Within B2GP-PLYP-D3(BJ)//ωB97X-D3(BJ), gas-phase Ir(CO)₄⁺ production via e⁻ + Ir(SiH₃)(CO)₄ → Ir(CO)₄⁺ + SiH₃ + 2e⁻ (remark: not checked against measurements) is found to have a thermodynamic threshold energy at 0 K of 9.93 eV. Within CCSD(T)//ωB97X-D3(BJ), the gas-phase dissociative ionization e⁻ + AlH2(nBu) → AlH2 + nBu⁺ (rearranged) + 2 e⁻ (remark: not checked against measurements) is found to have a thermodynamic threshold energy at 0 K of 10.46 eV. Within CCSD(T)//ωB97X-D3(BJ), the gas-phase ion-pair formation e⁻ + Al(iBu)Cl2 → AlCl2⁻ + iBu⁺ (rearranged) + e⁻ (remark: not checked against measurements) is found to have a thermodynamic threshold energy at 0 K of 7.68 eV. Within B2GP-PLYP-D3(BJ)//ωB97X-D3(BJ), the gas-phase dissociative electron attachment e⁻ + SnH3(NHMe) → SnH2(NHMe)⁻ + H (remark: not checked against measurements) is found to have a thermodynamic threshold energy at 0 K of 1.17 eV.